Simulation summary

HSE06 gives the B$_{Si}$-Au$_{Si}$ associate in Si-I (charge +1, spin 1/2, about C3v symmetry, nucleus: Au with 1 B at 2.23 Å and 3 Si at 2.51 Å, part of the defect, 2.23 Å from the atom with the most spin) (remark: transition-metal guests' couplings missed their lab check; sensitive to the k-mesh) a ¹⁹⁷Au hyperfine A-tensor eigenvalue closest to zero of 76.0 MHz, an A(¹⁹⁷Au) principal value (second largest in magnitude) of 76.0 MHz, a largest-magnitude principal value of the ¹⁹⁷Au hyperfine tensor of 127 MHz and a core-polarization part of the isotropic ¹⁹⁷Au hyperfine coupling of 2.16 MHz.